Computed values

Compound, Space group, System, Theory, Remark, Result
amorphous indium-zinc oxide (2:1 In:Zn), -, "O atom (bonded to 3 In and 1 Zn; 3.27 Å from the defect) at interstitial H (charge -1; as a hydroxyl; nearest metals Zn at 2.5 Å, Zn at 2.6 Å, In at 2.7 Å, In at 2.8 Å and In at 2.9 Å)", r2SCAN meta-GGA, "not checked against measurements; a learned potential made the glass; metals trap two of the electrons, and in HSE06 such forms are almost never as stable as charge +1; includes a lasting rearrangement of the glass; without the cell's charged background, about 0.2 eV higher per unit of positive charge; with the core hole its sign may differ", "O 1s binding energy shift without final-state effects, relative to the O average in the defect-free film -0.01 eV; initial-state O 1s core-level shift (CLS) from the same atom's binding energy in the pristine structure -0.26 eV"
the gas-phase ligand exchange Al(CH3CH(CH3)O)(CH3)2 + GeH4 → AlH(CH3CH(CH3)O)(CH3) + GeH3CH3, -, -, ωB97X-D3(BJ), -, interatomic distance R(Al-H) of the newly created bond in the first product 1.59 Å; Mayer bond index for the Al-H bond formed in the first product 0.96; first product's Hirshfeld charge on aluminum 0.58 e; r(Ge–C) for the bond formed in the second product 1.95 Å; Ge–C Mayer bond order in the second product (new bond) 1.06; net charge on Ge in the second product from Hirshfeld population analysis 0.28 e
clean AlN(10-10), -, "ordered monolayer of the thiol C11H24OS (R-SH → RS* + H*, R = 11-hydroxyundecyl, H* on a surface anion)", BEEF-vdW on rev-vdW-DF2 geometries, this kind of calculation missed its lab check, "packing density with the lowest energy per molecule among 2.59, 3.24 and 4.32 3.24 molecules/nm²"
inward diffusion of C at the Ni-terminated δ-Ni2Si(100) surface, -, "with b < a < c, C loading of 1.9 atoms/nm², from the most stable site in the first 2.15 Å beneath the surface to the most stable site 2.15–4.3 Å beneath it", BEEF-vdW + harmonic transition-state theory on rescaled rev-vdW-DF2 geometries and vibrations, not checked against measurements; the saddle leads to a state with a displaced host atom, base-10 logarithm of the rate constant in s⁻¹ at 200 °C -2.3; base-10 logarithm of the rate constant in s⁻¹ at 300 °C 0.3; base-10 logarithm of the rate constant in s⁻¹ at 400 °C 2.2
Ge4Se3S, P-1, "Sn(Se) defect, ordered alloy, Wyckoff position 2i, coordinated by 3 Ge at an average distance of 2.57 Å", HSE06 hybrid DFT, a charge may not be stable; a lower state may be missing, acceptor ionization energy (0/-) 0.82 eV; Ec − ε(0/-) 0.64 eV; ε(-/2-) − Ev 0.93 eV; Ec − ε(-/2-) 0.53 eV
InF3(01-12), -, "ligand transfer F* + Ga(NMe2)3 → NMe2* + GaF(NMe2)2, which hands NMe2 to a top In atom (originally bonded to 6 F), 1.17 nm² cell", r2SCAN+rVV10, the saddle may be that of another motion, "r(N-In) at the TS, bond formed 2.09 Å; r(Ga-F) at the TS, bond formed 1.80 Å; r(Ga-N) at the TS, bond broken 3.83 Å; minimum possible magnitude of the TS imaginary frequency 37 1/cm"
amorphous HfO2 surface with F at an areal density of 6.7 atoms/nm², -, "surface F atom (bonded to Hf, and to Hf of the adsorbate; 2.1 Å below the adsorbate-free surface's top heavy atom; one of 2 alike) beside intact adsorbed HfCl4, areal coverage of 0.84 per square nanometer", r2SCAN ΔSCF on r2SCAN+rVV10 geometries, "its lab check passed, but had no case like this; one small patch, and a learned potential made the glass; the surface is metastable, as it has a lower form; a bond of the surface opens", "F 1s binding energy (referenced to the vacuum level of the adsorbate-free surface, calibrated to one measured line) 691.00 eV"
outward diffusion of H at the Ru(10-11) surface, -, "1.5 H atoms/nm², from its most stable site 2.15 to 4.3 Å deep to that up to 2.15 Å deep", rev-vdW-DF2, this method missed its lab check, overall classical barrier height (ZPE excluded) 0.50 eV; zero-point energy correction to the barrier 0.05 eV; frequency prefactor evaluated at 300 °C 8.8e+12 s⁻¹
NiSi2, Fm-3m, "fluorite structure, uniaxial tension along [110], all other stress components relaxed", r2SCAN meta-GGA, past the first instability in r2SCAN, energy relative to the unstrained structure at 17.5% tensile strain 149.7 meV per atom; energy relative to the unstrained structure at 20% tensile strain 190.3 meV per atom; energy relative to the unstrained structure at 22.5% tensile strain 232.7 meV per atom; energy relative to the unstrained structure at 25% tensile strain 275.1 meV per atom; energy relative to the unstrained structure at 27.5% tensile strain 312.8 meV per atom
amorphous In-Zn oxide (In:Zn = 5:1), -, "O atom (neighbours In at 2.10 Å (which has 6 O), In at 2.15 Å (5 O), In at 2.29 Å (5 O), In at 2.42 Å (6 O)), defect-free, quenched sample 5, 1 eV broadening, energy scale calibrated to ZnO's measured peak", LAK with a full core hole on r2SCAN geometries, not checked against measurements; a learned potential made the glass, peak absorption cross section at the oxygen K edge (1st peak out of 3) 1.12 Mb; cross section at the 2nd of 3 maxima in the O K-edge NEXAFS 0.60 Mb; O K-edge absorption cross section at the 3rd of 3 peaks 0.43 Mb
cubic Y2O3, Ia-3, "Fe on Y's site, on the 8a site with 6 O neighbours at a mean 2.28 Å, with the pure elements as reservoirs", rev-vdW-DF2 with HSE06 band edges, not checked against measurements, energy of defect formation with the Fermi level at the gap centre 6.91 eV; preferred defect charge q with the electron chemical potential at mid-gap 0.00 e
H2O adsorbed on Ir(111) precovered with 1.9 (Cp) per nm², -, 1.61 nm² cell, rev-vdW-DF2, this method missed its lab check on clean surfaces; the layer rearranges into a lower form than its reference, energy of adsorption (negative = exothermic) -0.40 eV
zinc-blende AlAs, F-43m, "S on As's site, in its lowest form at each charge", r2SCAN meta-GGA, not checked against measurements, "relaxation volume for q = +1, EF at the VBM -5.5 Å^3; relaxation volume in charge state +1 with the Fermi level at the conduction band minimum -8.7 Å^3; rate of change of the formation energy with equibiaxial tensile strain in (001), charge +1, Fermi level at the top of the valence band 27 meV/%; strain coefficient of the formation energy for uniaxial stress along [110], tension positive, charge state q = +1, EF = VBM 13 meV/%"
Mn-decorated Σ9 (114)[1-10] symmetric tilt grain boundary in fcc Rh, -, "substitutional at Rh site, 3.26 solute atoms/nm²", LDA + Landauer transport, the same calculation in r2SCAN missed its lab check on pure metals' clean boundaries; what a magnetic solute adds depends strongly on the functional; may not be converged, spin-up specific resistance 1.05 fΩ m²; RA of the spin-down channel alone 1.14 fΩ m²
(111)-oriented germanium in which every top surface atom carries one H atom, -, "etch step (*Ge)SiI3 + H2O(g) → *GeH + SiI3(OH)(g) (H2O breaking the last Si-Ge back bond), supercell cross-section 1.25 nm²", transition-state theory on HSE06-D3(BJ)//r2SCAN+rVV10 with a ωB97M-V cluster correction, r2SCAN+rVV10 missed its lab check on barriers, common logarithm of the rate in s⁻¹ per empty site for crossing the barrier from the gas at 1 Torr and 25 °C -26.3; common logarithm of the rate in s⁻¹ per empty site for crossing the barrier from the gas at 1 Torr and 250 °C -14.1; common logarithm of the rate in s⁻¹ per empty site for crossing the barrier from the gas at 1 Torr and 600 °C -7.5; log10 of the rate constant in s⁻¹ for reaction from the adsorbed state at 25 °C -20.7; log10 of the rate constant in s⁻¹ for reaction from the adsorbed state at 250 °C -7.4
bare (10-10)-oriented wurtzite ZnO substrate, -, "reaction ZrCp(NMe2)3 → Zr(C5H5)(NMe2)2* + NMe2* (dissociative adsorption), periodic surface cell, 1.34 nm²", HSE06-D3(BJ)//r2SCAN+rVV10, not checked against measurements, "binding energy before reaction (negative if bound) -3.16 eV; energy of reaction, from isolated reactants to product -3.31 eV; E_rxn at the most stable site found (product vs. separated reactants) -4.09 eV"
VSi2, P6222, "C40 phase, under uniaxial tensile stress along [0001]", r2SCAN meta-GGA, "run without spin, though a magnetic state lies lower at the highest stress", energy relative to the unstrained structure at 1% tensile strain 1.7 meV per atom; energy relative to the unstrained structure at 2.5% tensile strain 10.0 meV per atom; energy relative to the unstrained structure at 5% tensile strain 37.3 meV per atom; energy relative to the unstrained structure at 7.5% tensile strain 78.2 meV per atom; energy relative to the unstrained structure at 10% tensile strain 129.7 meV per atom; energy relative to the unstrained structure at 12.5% tensile strain 189.4 meV per atom
the reaction Al(N(CH3)2)2* → Al(N(CH3)2)* + N(CH3)2* on Al-terminated D023-ZrAl3(110), -, -, optB88-vdW//rev-vdW-DF2, this method puts whole depositions too far uphill, reaction energy at infinite separation of the adsorbed species 0.06 eV
the reaction AlCl3* → AlCl2* + Cl* on Al-terminated θ-CuAl2(001) precovered with 2.2 acac per nm², -, "1.83 nm² cell, acac: acetylacetonate", r2SCAN+rVV10//rev-vdW-DF2, "the same calculation in rev-vdW-DF2 missed its lab check on clean surfaces' barriers; the saddle has no imaginary mode on a rigid slab; the surface itself rearranges; counts from the reactant's rearranged layer; the top may be too high, as its layer is in a higher form than the reactant's; the clean surface's cell may differ in width", "change in transition-state energy from the clean surface, with both energies relative to the gas 0.04 eV"
pristine molybdenum (110) substrate, -, "surface Mo atom (bonded to H and 10 Mo, and to Si of the adsorbate; level with the adsorbate-free surface's top heavy atom) beside intact adsorbed SiH2, areal coverage of 0.89 per square nanometer", PBEsol ΔSCF on r2SCAN+rVV10 geometries, "its lab check passed, but had no case like this; at best metastable, as a reacted form is lower", "Mo 3d5/2 binding energy (referenced to the Fermi level, calibrated to one measured line) 227.60 eV; Mo 3d5/2 core-level shift with respect to the substrate line -0.29 eV"
amorphous In-Ga-Zn oxide (In:Ga:Zn = 2:1:2), -, "In atom (bonded to 6 O at 2.04 to 2.24 Å), defect-free, quenched sample 6", r2SCAN meta-GGA, "such values missed their lab check, which had only other elements; a learned potential made the glass", ¹¹⁵In NQCC (C_Q) -206 MHz; quadrupolar asymmetry 0.50
ZrB2, P6/mmm, Ga(Zr) defect, RPBE on r2SCAN geometries, not checked against measurements; may not be converged with the cell's size, heat of solution of gallium (references: bulk Ga and bulk Zr) 4.99 eV
low-cristobalite SiO2(101) with 4.9 single silanol groups per square nanometre, -, "reaction O-SiHMe(OEt)* + O3 → O-SiH(OEt)(OOOMe)* (oxidant's insertion; following O-H* + SiHMe(OEt)2 → O-SiHMe(OEt)* + EtOH; the grafted Si is bonded to one O of the surface), periodic surface cell, 1.63 nm²", rev-vdW-DF2//r2SCAN+rVV10, not checked against measurements, "binding energy before reaction (negative if bound) -0.22 eV; energy of reaction, from isolated reactants to product -2.62 eV; E_rxn at the most stable site found (product vs. separated reactants) -2.69 eV"
alpha-Al2O3, R-3c, "C(O)-Zn(Al) complex, charge -1, spin 1, about C1 symmetry, nucleus: C with 3 Al at 1.91 to 2.07 Å and 1 Zn at 2.14 Å, part of the defect and with the most spin", r2SCAN on HSE06 geometries, -, spin density integrated over the atom's Voronoi cell 1.401 electrons